Calculated properties

HISS gives F occupying the oxygen site in a-InGaZnO4 (originally four-coordinate O site, 1.89 Å to Ga, 2.07 Å to Zn, 2.13 Å to In, 2.15 Å to Zn, Fermi level at the bottom of the conduction band, ½F2 and ½O2 as references) (remark: a learned potential made the glass; not checked against measurements; one site in one model; includes a lasting rearrangement of the glass) a formation energy (charge -1) of -0.18 eV.
transition-state theory on HSE06-D3(BJ)//r²SCAN+rVV10 with a ωB97M-V cluster correction gives the etch step (*O)3SiF + HF(g) → (*O)2SiF2 + *OH (HF breaking the Si-O back bond, with a neighbouring group of the surface as the proton's relay) on amorphous SiO2 with 1.4 × 10¹⁴ free OH groups/cm² (site: Si, initial bonds: F 1.58 Å, O 1.63 Å, O 1.63 Å, O 1.65 Å, bond broken: 1.63 Å, cell area: 1.45 nm²) (remark: r2SCAN+rVV10 missed its lab check on barriers; one patch of a glass that a learned potential made; one site of one small amorphous model; other bonds change too; the surface is metastable, as it has a lower form) a log10 of the rate of crossing the barrier in s⁻¹ (from the gas at 1 Torr, per free site, 25 °C) of -17.5, a log10 of the rate of crossing the barrier in s⁻¹ (from the gas at 1 Torr, per free site, 250 °C) of -8.6, a log10 of the rate of crossing the barrier in s⁻¹ (from the gas at 1 Torr, per free site, 600 °C) of -3.8, a log10 of the rate constant of crossing the barrier in s⁻¹ (from the adsorbed state, 25 °C) of -14.1, a log10 of the rate constant of crossing the barrier in s⁻¹ (from the adsorbed state, 250 °C) of -2.7 and a log10 of the rate constant of crossing the barrier in s⁻¹ (from the adsorbed state, 600 °C) of 3.4.